Simulation summary

We ran r²SCAN on orthorhombic perovskite praseodymium indate (remark: 4f moments left out) and found that its total magnetic moment per atom is 0.00 Bohr magnetons per atom.
We ran r²SCAN on Rh3DyB2 (space group P6/mmm, No. 191) (remark: 4f moments left out) and found that its total magnetic moment per atom is 0.00 Bohr magnetons per atom.
When beta-BBO (barium metaborate) is calculated with HSE, the total magnetic moment per atom is 0.00 Bohr magnetons per atom.
We ran r²SCAN on Ra2BeF6 (space group Fm-3m) and found that its total magnetic moment per atom is 0.00 Bohr magnetons per atom.